Compound	Symmetry	Case	Functional	Remark	Result	measured
In<sub>2</sub>AsP	P3m1, trigonal	(11-20) face, thickness t = 4.2 Å	BLYP	doubtful: it includes the strain energy of another functional's geometry	surface energy per unit area 0.26 J/m²	-
zirconium tungsten silicide ZrWSi	Ima2, orthorhombic	-	MACE-MPA-0 (machine-learned potential)	-	formation energy per atom -0.43 eV atom⁻¹	-
mercury zinc telluride HgZnTe<sub>2</sub>	P3m1, trigonal	O<sub>i</sub> (q = 0), 36-atom simulation cell, with respect to the elemental phases	PBE+D3(BJ)	doubtful: it includes the strain energy of another functional's geometry	ΔE<sub>f</sub> -0.56 eV	-
NaLi<sub>2</sub>Sc<sub>3</sub>N<sub>3</sub>Cl<sub>3</sub>	Cm, monoclinic	-	DFT-PBEsol	doubtful	average electron effective mass 0.90 m_0	-
hafnium titanium iridium silicide Hf<sub>2</sub>Ti<sub>5</sub>IrSi<sub>8</sub>	Pm, monoclinic	v<sub>Ti</sub> (q = 0) (site 4 of 5), 32-atom supercell	DFT-PBEsol	-	average outward displacement of the defect's nearest neighbors -0.093 Å; greatest distance moved by any host atom 0.179 Å	-
2H-NbS<sub>2</sub>	-	2D slab, thickness of 4 layers	vdW-DF-C09	-	density of states N(E) averaged over approximately E<sub>F</sub> ± 0.2 eV 0.864 states/eV per atom	-
tungsten molybdenum silicide W<sub>3</sub>Mo<sub>2</sub>Si<sub>10</sub>	C2/m, monoclinic	v<sub>Mo</sub> (q = 0), 30-atom simulation cell, with respect to the elemental phases	SCAN	doubtful: it includes the strain energy of another functional's geometry	ΔE<sub>f</sub> 3.87 eV	-
Al5P4As	I-4	-	DFT-PBE	-	lattice parameter a 8.773 Å; unit cell dimension c 5.550 Å	-
calcium palladium phosphide CaPd<sub>2</sub>P<sub>2</sub>	I4/mmm, tetragonal	v<sub>P</sub> (q = 0), 25-atom simulation cell, with respect to the elemental phases	DFT (r2SCAN)	-	ΔE<sub>f</sub> 1.81 eV	-
Sn2Si3C2Ge3	Cm	Ga substituting for Sn (3-fold site), 1 in 6	DFT (r2SCAN)	-	density of states N(E) averaged over approximately E<sub>F</sub> ± 0.4 eV 0.120 states/eV per atom	-
tungsten molybdenum silicide W<sub>2</sub>MoSi<sub>6</sub>	C2/m, monoclinic	(001) face, thickness t = 17.9 Å	DFT (r2SCAN)	-	surface energy per unit area 2.94 J/m²	-
beta-InSe	-	-	PBE+D3	doubtful: it includes the strain energy of another functional's geometry	formation energy per atom -0.57 eV atom⁻¹	InSe (phase not stated): formation enthalpy -120 kJ/mol
Pb3Br4Cl2	-	sheet	hybrid DFT (HSE06)	-	EA 4.01 eV	-
low cristobalite (SiO<sub>2</sub>)	-	B<sub>Si</sub>, 1 of 8 replaced	DFT-PBE	doubtful: it includes the strain energy of another functional's geometry	substitution energy E<sub>sub</sub> 3.79 eV	-
iron molybdenum silicide FeMoSi<sub>2</sub>	-	(001) thin film, thickness t ≈ 9 Å (ordered-cell indices)	DFT (r2SCAN)	-	magnetic moment 0.66 μ_B/atom	-
Cr<sub>4</sub>O<sub>4</sub>BrCl<sub>3</sub>	-	2D slab	DFT-PBEsol	doubtful	ionization potential 5.32 eV	-
SrCo2Ge2	I4/mmm	-	PET-MAD-S 1.6 (machine-learned potential)	-	average volume per atom 17.4 Å3/atom	-
SnRuBa$_2$O$_6$	P4/mmm	-	DFT-PBEsol	-	lattice parameter a 4.012 Å; unit cell dimension c 8.234 Å	-
TeSe	P2	neutral Se-on-Te antisite (next to 1 Se and 1 Te), 24-atom cell, Se-rich	r2SCAN+D4	doubtful: it includes the strain energy of another functional's geometry	ΔE<sub>f</sub> -0.03 eV	-
Ti<sub>2</sub>PtZn intermetallic	P4mm, tetragonal	(110) face, thickness t = 6.8 Å	DFT (LDA)	-	work function φ 4.68 eV	-
In<sub>5</sub>GaPSbAs<sub>4</sub>	Cm, monoclinic	-	hybrid DFT (HSE06)	doubtful: the step to a band edge, which was taken from another method's bands, may not hold here	computed E<sub>g</sub> 0.00 eV	-
Fe<sub>2</sub>AsI	P-6m2, hexagonal	-	DFT-PBE	-	density of states N(E) averaged over approximately E<sub>F</sub> ± 0.2 eV 1.030 states/eV per atom; avg. Fermi velocity v<sub>F</sub> 2.270 10⁵ m/s; spin polarization ratio near the Fermi energy -49.76 %; maximum spin magnetic moment on a single atom 2.000 μ_B	-
SnSiGeC	Pmm2, orthorhombic	-	DFT (r2SCAN)	doubtful: it includes the strain energy of another functional's geometry	formation energy referenced to the P-4m2 phases of SnSiGe<sub>2</sub> and SnSiC<sub>2</sub> 261.9 meV/atom	-
gallium aluminum nitride GaAlN<sub>2</sub>	Cm, monoclinic	v<sub>N</sub> (q = 0) (site 1 of 4), -3.6% biaxial strain in the (100) plane (hexagonal {0001}), 32-atom supercell, referenced to the pure elements	MACE-MPA-0 (machine-learned potential)	-	ΔE<sub>f</sub> 3.98 eV	-